At the MACE-MPA-0 (machine-learned potential) level, RbAgH2I4 (space group I222) (remark: without LO-TO splitting) shows a highest zone-center phonon of 931 cm-1.
According to r2SCAN, PbSi3Ge4 (space group R3m) (remark: without LO-TO splitting) has a highest zone-center phonon of 393 cm-1.
At the PET-OMat-S (machine-learned potential) level, ScZrRuPt (space group F-43m) (-1% isotropic strain within the (001) plane) (remark: without LO-TO splitting) shows a highest zone-center phonon of 240 cm-1.
According to HSE06, Ag2ZnSnS4 (space group I-4) (at 8 GPa) (remark: without LO-TO splitting) has a highest zone-center phonon of 393 cm-1.
At the r2SCAN level, Sr2AgMg (space group Amm2) (remark: without LO-TO splitting) shows a highest zone-center phonon of 202 cm-1.
According to PBEsol, Nb3Ru4Mo (space group P4/mmm) (remark: without LO-TO splitting) has a highest zone-center phonon of 193 cm-1.
At the HSE06 level, pyrochlore Sc2Si2O7 (space group Fd-3m) (P = 2 GPa) (remark: without LO-TO splitting) shows a highest zone-center phonon of 897 cm-1.
At the r2SCAN level, NaBiS2 (space group R-3m) (fixed NaDyS2 cell) (remark: without LO-TO splitting) shows a highest zone-center phonon of 272 cm-1.
At the PBEsol level, V2AuC (space group R-3m) (remark: without LO-TO splitting) shows a highest zone-center phonon of 731 cm-1.
At the HSE06 level, CdPb3S3Se (space group R3m) (fixed MgPb3S3Se cell) (remark: without LO-TO splitting) shows a highest zone-center phonon of 251 cm-1.
According to GAM, HgCd4STe4 (space group R3m) (remark: without LO-TO splitting) has a highest zone-center phonon of 234 cm-1.
At the PBEsol level, Zn4SSe2Te (space group I-42m) (-3% [001] uniaxial strain) (remark: without LO-TO splitting) shows a highest zone-center phonon of 300 cm-1.
According to PBEsol, TiSiC2 (space group P-4m2) (remark: without LO-TO splitting) has a highest zone-center phonon of 760 cm-1.
According to PBEsol, Ca2Ni3As (space group R-3m) (remark: without LO-TO splitting) has a highest zone-center phonon of 244 cm-1.
At the r2SCAN level, BeCdHgSe3 (space group P3m1) (remark: without LO-TO splitting) shows a highest zone-center phonon of 525 cm-1.
At the r2SCAN level, MgCdZn2Te4 (space group Amm2) (remark: without LO-TO splitting) shows a highest zone-center phonon of 269 cm-1.
At the PET-OMat-S (machine-learned potential) level, ScZrNi4Al2 (space group P-6m2) (remark: without LO-TO splitting) shows a highest zone-center phonon of 350 cm-1.
According to r2SCAN, InGa2B2P5 (space group R3m) (remark: without LO-TO splitting) has a highest zone-center phonon of 732 cm-1.
At the r2SCAN level, Cd4SSeTe2 (space group R3m) (remark: without LO-TO splitting) shows a highest zone-center phonon of 267 cm-1.
According to LDA, CdHg2ZnTe4 (space group P-4m2) (remark: without LO-TO splitting) has a highest zone-center phonon of 178 cm-1.
At the PBEsol level, InGa2N2As (space group P3m1) (remark: without LO-TO splitting) shows a highest zone-center phonon of 624 cm-1.
At the PBEsol level, BaRhCoP2 (space group I-4m2) (remark: without LO-TO splitting) shows a highest zone-center phonon of 385 cm-1.
According to PBE0, Cs2ThBr5I (space group I4mm) (-0.8% uniaxial strain along [100]) (remark: without LO-TO splitting) has a highest zone-center phonon of 187 cm-1.
According to HSE06, Ag3Co (space group I4/mmm) (remark: not the ground state; doubtful: differences from other cells or methods may come from unequal k-meshes, smearings or other settings; without LO-TO splitting) has a highest zone-center phonon of 174 cm-1.
According to PBEsol, BeCu2Cl4 (space group I-42m) (at 8 GPa) (remark: without LO-TO splitting) has a highest zone-center phonon of 594 cm-1.
At the PBEsol level, Zr2N (space group P4_2/mnm) (remark: without LO-TO splitting) shows a highest zone-center phonon of 554 cm-1.
According to LDA, RbInMo2O8 (space group P-3m1) (remark: without LO-TO splitting) has a highest zone-center phonon of 998 cm-1.
At the HSE06 level, BaLu2O4 (space group Cmcm) (remark: without LO-TO splitting) shows a highest zone-center phonon of 595 cm-1.
At the PBEsol level, YIn4N5 (space group I-4m2) (remark: without LO-TO splitting) shows a highest zone-center phonon of 586 cm-1.
At the PBEsol level, ReCu4In (space group F-43m) (fixed MnCu4In cell) (remark: without LO-TO splitting) shows a highest zone-center phonon of 348 cm-1.
At the PET-OMAD-S (machine-learned potential) level, TaWMoC3 (space group R3) (remark: without LO-TO splitting) shows a highest zone-center phonon of 615 cm-1.
According to r2SCAN, Mn4S3Se (space group Cm) (remark: not the ground state; without LO-TO splitting) has a highest zone-center phonon of 288 cm-1.